When dichlorobis(cyclopentadienyl)hafnium adsorbed on bare C54-TiSi2(001) (1.57 nm² cell) is calculated with r2SCAN+rVV10 (remark: the adsorbed molecule has a nearly broken bond; the slab has a lower form), the shortest distance from the molecule's Hf to the surface's Si is 2.61 Å, the shortest distance from the molecule's Cl to the surface's Ti is 2.38 Å, the shortest distance from the molecule's C to the surface's Ti is 2.36 Å, the elongation of the molecule's most stretched Hf-C bond on adsorption is 79 % and the net Bader charge of the adsorbed molecule is -0.62 e.